DFT results

[PBE0-D3(BJ)//ωB97X-D3(BJ)] ion-pair production in the gas phase (e + SiFCl₂I → SiCl₂I⁺ + F⁻ + e) (remark: not checked against measurements): thermochemical threshold Eth(0 K) = 10.64 eV
[ωB97M-V//ωB97X-D3(BJ)] gas-phase dissociative electron attachment e⁻ + SiMe2(OMe) → SiMe(OMe) + CH3⁻ (remark: not checked against measurements): thermochemical threshold Eth(0 K) = 2.02 eV
[r²SCAN-D4//ωB97X-D3(BJ)] gas-phase dissociative ionization e⁻ + Ru(C6H6)(C4H6) → Ru(C6H6) + 1,3-C4H6⁺ + 2 e⁻, ligand: butadiene (remark: not checked against measurements): thermochemical threshold Eth(0 K) = 12.26 eV
[PBE0-D3(BJ)//ωB97X-D3(BJ)] dissociative attachment of a free electron to WSF₂ (gas phase, products WF₂⁻ and S) (remark: not checked against measurements; a ground state's spin is unsure): thermochemical threshold Eth(0 K) = 4.36 eV
[r²SCAN-D4//ωB97X-D3(BJ)] dissociative ionization of gaseous Rh(CO)(PF₃) to Rh(PF₃)⁺ + CO + 2e⁻ by electron impact (remark: not checked against measurements): thermochemical threshold Eth(0 K) = 9.69 eV
[CCSD(T)//ωB97X-D3(BJ)] the gas-phase ion-pair formation e⁻ + TeCl3 → TeCl2⁺ + Cl⁻ + e⁻ (remark: not checked against measurements): thermochemical threshold Eth(0 K) = 6.79 eV
[ωB97M-V//ωB97X-D3(BJ)] the gas-phase dissociative electron attachment e⁻ + GeHI3 → GeHI2 + I⁻ (remark: not checked against measurements): thermochemical threshold Eth(0 K) = -0.49 eV
[r²SCAN-D4//ωB97X-D3(BJ)] SnO⁻ + OH channel of dissociative attachment to SnO(OH) in the gas phase (remark: not checked against measurements): thermochemical threshold Eth(0 K) = 1.23 eV
[CCSD(T)//ωB97X-D3(BJ)] the gas-phase ion-pair formation e⁻ + TaHF3 → TaF3⁺ + H⁻ + e⁻ (remark: not checked against measurements): thermochemical threshold Eth(0 K) = 10.06 eV
[r²SCAN-D4//ωB97X-D3(BJ)] the gas-phase ion-pair formation e⁻ + SiClBrI → SiBrI⁺ + Cl⁻ + e⁻ (remark: not checked against measurements): thermochemical threshold Eth(0 K) = 8.31 eV
[ωB97M-V//ωB97X-D3(BJ)] the gas-phase dissociative ionization e⁻ + GaMe(NHMe) → Ga(NHMe)⁺ + CH3 + 2 e⁻ (remark: not checked against measurements): thermochemical threshold Eth(0 K) = 8.90 eV
[r²SCAN-D4//ωB97X-D3(BJ)] the gas-phase dissociative electron attachment e⁻ + WO(OMe) → W(OMe) + O⁻ (remark: not checked against measurements; a ground state's spin is unsure): thermochemical threshold Eth(0 K) = 6.66 eV
[PBE0-D3(BJ)//ωB97X-D3(BJ)] gas-phase dissociative ionization e⁻ + HfBr(NMe2)2 → HfBr(NMe2)⁺ + NMe2 + 2 e⁻ (remark: not checked against measurements): thermochemical threshold Eth(0 K) = 10.30 eV
[PBE0-D3(BJ)//ωB97X-D3(BJ)] ionizing electron–RhH(PF₃)₄ collision producing RhH(PF₃)₃ + PF₃⁺ + 2e in the gas phase (remark: not checked against measurements): thermochemical threshold Eth(0 K) = 12.59 eV
[CCSD(T)//ωB97X-D3(BJ)] ion-pair production in the gas phase (e + SiH₂BrI → SiH₂I⁺ + Br⁻ + e) (remark: not checked against measurements): thermochemical threshold Eth(0 K) = 8.17 eV
[B2GP-PLYP-D3(BJ)//ωB97X-D3(BJ)] gas-phase dissociative electron attachment e⁻ + GeH2(iPr) → GeH(iPr)⁻ + H (remark: not checked against measurements): thermochemical threshold Eth(0 K) = 1.50 eV